First-principles data

Compound & System & Theory & Remark & Result \\
\hline
bare AlN(10-10) & ordered monolayer of the carboxylic acid C7H6O2 (R-COOH → RCOO* + H*, R = phenyl, H* on a surface anion), 2.59 molecules per nm², 2 per cell & BEEF-vdW on rev-vdW-DF2 geometries & not checked against measurements & reaction energy per molecule (from the uncoated surface and the gas, negative if favourable) -4.54 eV \\
bare (001) surface of the monoclinic polymorph of WO$_{3}$ & ordered monolayer of the carboxylic acid C12H22O2 (R-COOH → RCOO* + H*, R = undec-10-enyl, H* on a surface anion), 1.84 molecules per nm², 1 per cell & optB88-vdW on rev-vdW-DF2 geometries & not checked against measurements; protons moved, so the layer isn't quite the equation's product & reaction energy per molecule (from the uncoated surface and the gas, negative if favourable) -2.41 eV \\
clean Pt(111) & ordered monolayer of the phosphonic acid C6H7O3P (R-PO(OH)2 → RPO3* + H2, R = phenyl), 3.75 molecules per nm², 1 per cell & optB88-vdW on rev-vdW-DF2 geometries & not checked against measurements & reaction energy per molecule (from the uncoated surface and the gas, negative if favourable) -0.31 eV \\
clean rutile GeO$_{2}$(110) slab & ordered monolayer of the phosphonic acid C12H27O3P (R-PO(OH)2 → RPO3H* + H*, R = dodecyl, H* on a surface anion), 3.74 molecules per nm², 2 per cell & rev-vdW-DF2 & not checked against measurements; sensitive to the slab's thickness & reaction energy per molecule (from the uncoated surface and the gas, negative if favourable) -3.48 eV; reaction energy per area (from the uncoated surface and the gas, negative if favourable) -13.0 eV/nm² \\
bare (010) facet of the β polymorph of Ga$_{2}$O$_{3}$ & ordered monolayer of the alcohol C8H18O (R-OH → RO* + H*, R = octyl, H* on a surface anion), 4.37 molecules per nm², 3 per cell & rev-vdW-DF2 & not checked against measurements; the uncoated surface has a lower, rebuilt form & reaction energy per molecule (from the uncoated surface and the gas, negative if favourable) -2.36 eV; reaction energy per area (from the uncoated surface and the gas, negative if favourable) -10.3 eV/nm² \\
bare monoclinic ZrO2(001) & ordered monolayer of the alcohol C4H10O (R-OH → RO* + H*, R = butyl, H* on a surface anion), 2.48 molecules per nm², 2 per cell & optB88-vdW on rev-vdW-DF2 geometries & not checked against measurements; the surface may rebuild to a lower form & reaction energy per molecule (from the uncoated surface and the gas, negative if favourable) -2.45 eV \\
clean Ta(110) & ordered monolayer of the thiol C11H22S (R-SH → RS* + ½ H2, R = undec-10-enyl), 3.72 molecules per nm², 2 per cell & optB88-vdW on rev-vdW-DF2 geometries & not checked against measurements & reaction energy per molecule (from the uncoated surface and the gas, negative if favourable) -3.87 eV \\
clean rutile TiO$_{2}$(110) slab & ordered monolayer of the phosphonic acid C7H9O3P (R-PO(OH)2 → RPO3H* + H*, R = benzyl, H* on a surface anion), 3.49 molecules per nm², 2 per cell & rev-vdW-DF2 & not checked against measurements; sensitive to the slab's thickness; protons moved, so the layer isn't quite the equation's product & reaction energy per molecule (from the uncoated surface and the gas, negative if favourable) -2.64 eV; reaction energy per area (from the uncoated surface and the gas, negative if favourable) -9.2 eV/nm² \\
hydroxylated wurtzite ZnO(0001), with 5.6 bridging OH per nm² & ordered monolayer of the aminosilane C22H49NSi (O-H* + R-SiMe2(NMe2) → O-SiMe2R* + HNMe2, R = octadecyl), 2.22 molecules per nm², 2 per cell & optB88-vdW on rev-vdW-DF2 geometries & not checked against measurements; the polar slab has an unscreened field & reaction energy per molecule (from the uncoated surface and the gas, negative if favourable) -2.78 eV \\